C6H12N10O3 (P-1); r2SCAN+rVV10; 2p orbital population per N atom (occupied states): 3.7; VBM-referenced center of mass of the occupied N 2p partial DOS: -4.85 eV
AlPt2Mg3La2 (Cm); DFT-r2SCAN; worst-axis ρ_0λ: 33.9 ×10⁻¹⁶ Ω m²
VP2O7 (P2_1/c); r2SCAN+U; m_e* (DOS): 16 m_e; effective density of states for electrons at T = 300 K: 1.6e+21 per cm³; energy difference from the first conduction band to the next with the same spin: 0.00 eV; m_h: 9.5 m_e; m_h* (DOS): 17 m_e; effective density of states at the valence band edge at 300 K: 1.8e+21 per cm³
V2CaO4 (P2_1/c); r2SCAN+U; E(VB) − E(VB−1) in the spin channel of the valence-band maximum: 0.00 eV
RhMg11Ca (C2/m); DFT-r2SCAN; spectral reflectance R(λ) at 450 nm: 73 %; spectral reflectance R(λ) at 550 nm: 72 %; spectral reflectance R(λ) at 633 nm: 74 %; spectral reflectance R(λ) at 650 nm: 74 %
FeAgRb2Cl6 (Fm-3m); r2SCAN+U+rVV10; net magnetization: 0.00 μ_B/atom
VSc2K3Se6 (C2/m); r2SCAN+rVV10; calculated smallest direct band-gap energy E_g,dir: 0.78 eV
Ga4Ir5Nb (P4/mmm); DFT-r2SCAN; elastic constant C11: 412 GPa; elastic constant C12: 142 GPa; elastic constant C13: 215 GPa; elastic constant C33: 336 GPa; elastic constant C44: 105 GPa; elastic constant C66: 93.7 GPa
K2Pt(H2O2)(CN)4 (C2/c); DFT-r2SCAN; NN O–H separation: 0.99 Å; NN C–N separation: 1.16 Å; NN Pt–C separation: 1.98 Å; NN K–O separation: 2.82 Å
SnPdP (P2_1/c); DFT-r2SCAN; elastic constant C11: 127 GPa; elastic constant C12: 55.2 GPa; elastic constant C13: 111 GPa; elastic constant C22: 236 GPa; elastic constant C23: 75.9 GPa; elastic constant C33: 168 GPa
K2FeP2S6 (P21/c); DFT-r2SCAN; modulus of rigidity (G): 9.7 GPa; elastic modulus (E): 24.6 GPa; Poisson's ratio: 0.27; theoretical density: 2.38 g/cm3; modulus of hydrostatic compression: 14.7 GPa; universal anisotropy: 2.4
ordered Ag2Te0.5Se2.5 (I4/m); DFT-r2SCAN; interband part of Im ε(ω) at a photon energy of 0.5 eV: 75; interband part of Im ε(ω) at a photon energy of 0.75 eV: 31; interband part of Im ε(ω) at a photon energy of 1 eV: 17; interband part of Im ε(ω) at a photon energy of 1.25 eV: 19; interband part of Im ε(ω) at a photon energy of 1.5 eV: 11; interband part of Im ε(ω) at a photon energy of 2 eV: 20
RhNiF6 (R-3); r2SCAN+U shifted to the HSE06 gap; calculated absorption threshold measured from the band-gap energy: 0.12 eV; photon energy at which the direct absorption coefficient reaches 10 μm⁻¹: 2.30 eV; α at 589 nm (direct transitions only): 0.00 per μm; theoretical maximum power conversion efficiency of a 0.5 μm thick solar cell from direct absorption: 9.5 %
InPdY2 (P4/mmm); DFT-r2SCAN; Y 4d contribution to N(E_F) in states per eV per Y atom: 0.57; Pd 4d contribution to N(E_F) in states per eV per Pd atom: 0.17; In 5s contribution to N(E_F) in states per eV per In atom: 0.025; In 5p contribution to N(E_F) in states per eV per In atom: 0.38
Ga3AuSr2 (Pmm2); DFT-r2SCAN; mean Bader charge on strontium atoms: 1.41 e; mean Bader charge on gold atoms: -1.25 e; mean Bader charge on gallium atoms: -0.52 e
AgPd2Sr (R-3m); DFT-r2SCAN; Sr 4d contribution to N(E_F) in states per eV per Sr atom: 0.21; Pd 4d contribution to N(E_F) in states per eV per Pd atom: 0.22; Ag 4d contribution to N(E_F) in states per eV per Ag atom: 0.038
RhScSb (Pnma); DFT-r2SCAN; unscreened plasma energy of the conduction electrons: 3.40 eV; unscreened plasma energy (minimum over polarisation directions): 2.56 eV; energy of the lowest-lying plasmon: 17.47 eV; α_s (opaque sample): 52 %; visible light transmittance of a 10 nm film: 29 %; energy width ΔE of the hyperbolic window: 0.00 eV
Al3AuSr (I4mm); DFT-r2SCAN; ΔH_f: -0.54 eV atom⁻¹
Na2FeCl4 (Pbam); r2SCAN+U; E(VB) − E(VB−1) in the spin channel of the valence-band maximum: 0.61 eV
C6H15N3OP2 (P-3); r2SCAN+rVV10; NN C–H separation: 1.09 Å; NN C–N separation: 1.46 Å; NN P–O separation: 1.49 Å; NN P–N separation: 1.71 Å
Pd3Cu4Au2 (C2/m); DFT-r2SCAN; plasma energy ħω_p: 5.81 eV; Fermi velocity v_F (rms): 8.38 ×10⁵ m/s; λ × ρ_0: 12.6 ×10⁻¹⁶ Ω m²; smallest principal plasma frequency: 5.02 eV; maximum plasma frequency: 6.48 eV; best-axis ρλ: 10.6 ×10⁻¹⁶ Ω m²
TaNbW2S8 (Pmm2); r2SCAN+rVV10; spectral reflectance R(λ) at 450 nm: 35 %; spectral reflectance R(λ) at 550 nm: 31 %; spectral reflectance R(λ) at 633 nm: 27 %; spectral reflectance R(λ) at 650 nm: 26 %
Ni2CuBr6 (P-1); r2SCAN+U+rVV10; m_h* (DOS): 2.3 m_e; effective density of states at the valence band edge at 300 K: 8.9e+19 per cm³; E(VB) − E(VB−1) in the spin channel of the valence-band maximum: 0.05 eV
VFe6Si (P4/mmm); r2SCAN with spin–orbit coupling; magnetic anisotropy constant K: -0.25 MJ/m³; E_MAE: -0.021 meV per magnetic atom; magnetic polarization J (spin only): 1.49 T